r2SCAN+rVV10 predicts that the reaction Hf-O + CH3OH → Hf-OCH3 + H-O of one molecule with one Hf-O bond in glassy HfSiO$_{4}$ (prior to adsorption, one representative bond of length 2.02 Å between the Hf to be attacked (bound to 6 O) and the leaving O (bound to 3 Hf, at 113° and 147° to the bond)) (remark: a learned potential made the glass) has a net atomic charge on the attacked Hf (Bader) of 2.65 e and a q$_{Bader}$(leaving O) of -1.32 e.